Crystal & Space group & Theory & Bulk modulus [GPa] \\
\hline
Cu$_{5}$Ag & P4/mmm & DFT-HSE06 & 117 \\
Ru$_{6}$Ti$_{2}$B & Fm-3m & DFT-PBEsol & 272 \\